Calculated properties

Ru₂Al₃ [No. 139], free-standing [100] nanowire (d = 0.47 nm), 4 atoms per unit cell, composition Al₂Ru₂ by r2SCAN => broken-bond fraction of the ideal bulk-truncated structure (bulk bonds ≤ 3.18 Å) 50 %, fraction of atoms with CN < CN_bulk in the ideal bulk-truncated structure 100 %
gaseous GaCl2(hmds), name: (bis(trimethylsilyl)amido)dichlorogallium by G0W0@ωB97X-D3(BJ)//ωB97X-D3(BJ) (remark: not checked against measurements) => binding energy of occupied level 14, counted from the highest, with levels of like energy grouped 14.8 eV, binding energy of occupied level 15, counted from the highest, with levels of like energy grouped 15.1 eV, binding energy of occupied level 16, counted from the highest, with levels of like energy grouped 16.0 eV, binding energy of occupied level 17, counted from the highest, with levels of like energy grouped 16.8 eV, binding energy of occupied level 18, counted from the highest, with levels of like energy grouped 22.2 eV, binding energy of occupied level 19, counted from the highest, with levels of like energy grouped 22.8 eV
otherwise hydrogen-terminated Si(111) surface, band of the Si-H stretch of SiH bonded to two Cl and Si (one mode per cell) at the reacting site after the step SiHCl3(g) → SiHCl2* + Cl* (at two neighbouring top atoms (bare Si and bare Si)), simulation cell of 1.2 nm² by rev-vdW-DF2 (remark: the product may have lower forms) => harm. freq. 2149 cm^-1
m-hafnium oxide, Ta atom occupying a Hf lattice site adjacent to a N atom occupying an O lattice site (TaHf–NO), on O bonded to 3 Hf at 2.08 Å on average, magnetization 1 μB per cell at charge +3 and 0 μB per cell at charge +2, not the lowest-energy form at charge +3 by HISS (remark: one charge is never the lowest (negative U); the pair isn't bound at some charges; such values missed their lab check) => vertical emission energy for radiative electron capture at charge state +3 3.27 eV, E_abs for electron photoemission to the conduction band from q = +2 (vertical) 6.17 eV
the reaction Rh(acac)(cod)* → Rh(acac)* + cod* on Rh(211) precovered with 7.9 O per nm², 1.78 nm² cell, acac: acetylacetonate, cod: 1,5-cyclooctadiene by optB88-vdW//rev-vdW-DF2 (remark: the same calculation in rev-vdW-DF2 missed its lab check on clean surfaces' barriers; the surface itself rearranges; any barrier to entering the layer is left out; DFT didn't follow the whole path) => Ea,app (from the gas-phase reactant) -0.72 eV
(101) surface of α-cristobalite SiO₂ with 4.9 Q³ silanols/nm², band of the O-H stretch of weakly hydrogen-bonded OH bonded to Si (one mode per cell) at the reacting site before the step O-HfCl3* + tBuOH → O-HfCl2(OtBu)* + HCl (earlier: HfCl4 binds at O-H and loses Cl as HCl), simulation cell of 1.6 nm² by PBEsol (remark: not checked against measurements; rough, from few k-points) => IR intensity per cell summed over both in-plane directions 450 km/mol
bare Ni(111), ordered monolayer of the phosphonic acid C10H6F17O3P (R-PO(OH)2 → RPO3H* + ½ H2, R = 1H,1H,2H,2H-perfluorodecyl) by optB88-vdW on rev-vdW-DF2 geometries (remark: not checked against measurements; a small difference, which magnifies errors) => ΔE_rxn per additional molecule for a coverage change from 2.40 to 2.75 nm⁻² (exothermic if negative) -0.4 eV, ΔE_rxn per additional molecule for a coverage change from 2.75 to 3.21 nm⁻² (exothermic if negative) -5.1 eV
the gas-phase dissociative electron attachment e⁻ + ScCl2(NEt2) → ScCl2 + NEt2⁻ by ωB97M-V//ωB97X-D3(BJ) (remark: not checked against measurements; unsure, as CCSD(T) disagrees) => 0 K thermochemical threshold energy 3.15 eV